DFT results

O$_6$Sn$_2$Zr (space group No. 162) by r²SCAN -> bulk modulus 202 GPa
Ca$_2$HfO$_6$V (space group No. 12) by r2SCAN+U -> heat of formation -3.3 eV per atom
Ca$_3$Ga$_3$Zn (space group No. 12) by r²SCAN -> D(E$_F$) 0.51 per eV per atom
I$_6$InK$_3$Tl$_2$ (space group No. 12) by r2SCAN+rVV10 -> K 3p electron count per atom (filled states) 6.0, normalized first moment of the occupied K 3p projected density of states about the VBM -13.31 eV, Tl 6s electron count per atom (filled states) 2.0, normalized first moment of the occupied Tl 6s projected density of states about the VBM -4.19 eV, Tl 6p electron count per atom (filled states) 0.9, In 5s electron count per atom (filled states) 2.0
KPt3AlO8 (space group Cm) by r²SCAN -> electron m* at 5° relative to the c axis 2.7 mₑ, effective mass of electrons along the crystallographic b axis 4.5 mₑ, CB effective mass m$_e$* at 5° from the a* direction 11 mₑ
Sc4PtZn3 (space group Pmmm) by r²SCAN -> D(E$_F$) 0.57 per eV per atom
Y2PtAl8 (space group P4/mmm) by r²SCAN -> NN Pt–Al separation 2.55 angstrom, closest Al–Al contact distance 2.77 angstrom, NN Y–Al separation 2.99 angstrom
Cr$_3$V$_2$W (space group No. 65) by r²SCAN -> V local moment -0.97 Bohr magnetons, W local moment -0.42 Bohr magnetons
Si$_6$TiW$_2$ (space group No. 21) by r²SCAN -> (ρλ)_max (worst transport axis) 33.1 ×10⁻¹⁶ Ω m²
Cu$_3$F$_{12}$K$_2$Ru (space group No. 166) by r2SCAN+U -> heat of formation -2.2 eV per atom
Ge$_2$Na$_4$PbSe$_6$ (space group No. 5) by r2SCAN+rVV10 -> Pb 6s electron count per atom (filled states) 2.0, normalized first moment of the occupied Pb 6s projected density of states about the VBM -6.98 eV, Pb 6p electron count per atom (filled states) 1.6, Ge 4s electron count per atom (filled states) 1.3, normalized first moment of the occupied Ge 4s projected density of states about the VBM -9.34 eV, Ge 4p electron count per atom (filled states) 2.4
HfO$_2$ (space group No. 12) by r²SCAN -> mean Bader atomic volume of hafnium 10.5 Å3, mean Bader atomic volume of oxygen 16.1 Å3
CaCu$_3$F$_{12}$K$_2$ (space group No. 12) by r²SCAN -> magnetization M 0.1 μB/atom
Ni$_6$SnTi (space group No. 123) by r²SCAN -> heat of formation -0.3 eV per atom
Zn$_2$Zr$_3$ (space group No. 123) by r²SCAN -> D(E$_F$) 0.55 per eV per atom
AgCsRb$_2$S$_2$ (space group No. 58) by r2SCAN+rVV10 -> conduction-band effective mass 0.50 mₑ